orthorhombic LaRh5 [Imma] by r2SCAN → 400–700 nm absorption cross section per volume of a sphere in water in the small-particle limit 12 μm²/μm³, 700–1350 nm absorption cross section per volume of a sphere in water in the small-particle limit 3.2 μm²/μm³
MgNiCu2 [P4/mmm] by r2SCAN → 400–700 nm absorption cross section per volume of a sphere in water in the small-particle limit 18 μm²/μm³, 700–1350 nm absorption cross section per volume of a sphere in water in the small-particle limit 4.7 μm²/μm³
hexagonal V4GeC2S [P-6m2] by r2SCAN → 400–700 nm absorption cross section per volume of a sphere in water in the small-particle limit 17 μm²/μm³, 700–1350 nm absorption cross section per volume of a sphere in water in the small-particle limit 5.1 μm²/μm³
La3MgGa2 [P-3m1] by r2SCAN → 400–700 nm absorption cross section per volume of a sphere in water in the small-particle limit 15 μm²/μm³, 700–1350 nm absorption cross section per volume of a sphere in water in the small-particle limit 3.9 μm²/μm³
tetragonal Y2Pd9Ag [P4/mmm] by r2SCAN → 400–700 nm absorption cross section per volume of a sphere in water in the small-particle limit 13 μm²/μm³, 700–1350 nm absorption cross section per volume of a sphere in water in the small-particle limit 7.2 μm²/μm³
hexagonal Sc3NiRh2Ga3 [P-62m] by r2SCAN → 400–700 nm absorption cross section per volume of a sphere in water in the small-particle limit 16 μm²/μm³, 700–1350 nm absorption cross section per volume of a sphere in water in the small-particle limit 5.6 μm²/μm³
monoclinic La3Pd7Si4 [C2/m] by r2SCAN → 400–700 nm absorption cross section per volume of a sphere in water in the small-particle limit 16 μm²/μm³, 700–1350 nm absorption cross section per volume of a sphere in water in the small-particle limit 6.2 μm²/μm³
trigonal Ti2Ru4Ga3 [P-3m1] by r2SCAN → 400–700 nm absorption cross section per volume of a sphere in water in the small-particle limit 7.1 μm²/μm³, 700–1350 nm absorption cross section per volume of a sphere in water in the small-particle limit 2.3 μm²/μm³